Calculations on the (100) surface of KNa2P (space group Pmmn) (4.9 Å film) with GW (G0W0 from r²SCAN) yield a computed energy band gap of 1.31 eV.

Calculations on the (11-20) surface of CsRbPtC2 (space group P3m1) (8.2 Å film) with DFT (PBEsol) yield an electron affinity of 1.68 eV.

With DFT-LDA, we obtain for GaCoMnNb (1 1 0) (space group #216) (8.3 Å film) (remark: doubtful: it includes the strain energy of another functional's geometry) a γ_surf of 2.68 J m⁻².

With DFT-LDA, we obtain for the (110) surface of Pb4GeTe5 (space group I4) (14.2 Å film) a computed energy band gap of 1.06 eV.

Calculations on GaScO3 (space group #15) with DFT (PBEsol) yield an electron effective mass m* of 0.48 m_0.

With r2SCAN meta-GGA, we obtain for a neutral vacancy on the N sublattice (site 3 of 7) in Al2Ga4InN7 (space group #8) (42-atom cell) (remark: doubtful: the moment doesn't fit the electron count, so bands are partly filled on this k-mesh) a computed maximum gap around the Fermi energy of 0.963 eV and a computed occupied-unoccupied gap of 0.000 eV.

With HSE06 hybrid DFT, we obtain for Hf substituting for Sc (site 1 of 2) in ScInGaN3 (space group Cm) (1 in 6) a computed maximum gap around the Fermi energy of 2.205 eV and a computed occupied-unoccupied gap of 0.000 eV.

Calculations on Ga2Se2S3 (space group #8) with PET-MAD-S 1.6 (machine-learned potential) yield a formation enthalpy of -0.51 eV per atom.